{"formula": "gaseous [InH2(NMe2)]2", "xc": "PBE0-D3(BJ)", "In-H distance (centre to ligand) [Å]": 1.723, "In-N distance (centre to ligand) [Å]": 2.230, "intrinsic atomic orbital charge on the central In [e]": 0.64, "Bader charge on the central In [e]": 1.28, "distance between the two central atoms [Å]": 3.261}
{"formula": "gaseous InH2Et", "case": "name: ethyldihydridoindium", "xc": "ωB97X-D3(BJ)", "In-H distance (center to ligand) [Å]": 1.727, "In-C distance (center to ligand) [Å]": 2.152, "smallest C-In-H angle [degrees]": 119, "largest C-In-H angle [degrees]": 121, "H-In-H angle [degrees]": 119}
{"formula": "gaseous InH(OiPr)", "case": "name: hydrido(isopropoxo)indium", "xc": "ωB97X-D3(BJ)", "In-H distance (center to ligand) [Å]": 1.762, "In-O distance [Å]": 2.001, "H-In-O angle [degrees]": 111}
{"formula": "gaseous InH2(hmds)⁻", "case": "doublet, anion of: (bis(trimethylsilyl)amido)dihydridoindium", "xc": "ωB97X-D3(BJ)", "In-H distance (center to ligand) [Å]": 1.788, "In-N distance [Å]": 2.187, "H-In-H angle [degrees]": 112, "H-In-N angle [degrees]": 105}
{"formula": "gaseous InH2Ph", "case": "name: dihydrido(phenyl)indium", "xc": "ωB97X-D3(BJ)", "In-H distance (center to ligand) [Å]": 1.724, "In-C distance (center to ligand) [Å]": 2.128, "C-In-H angle [degrees]": 119, "H-In-H angle [degrees]": 122}
{"formula": "gaseous InH(OiPr)⁺", "case": "singlet, cation of: hydrido(isopropoxo)indium", "xc": "ωB97X-D3(BJ)", "In-H distance (center to ligand) [Å]": 1.645, "In-O distance [Å]": 1.888, "H-In-O angle [degrees]": 173}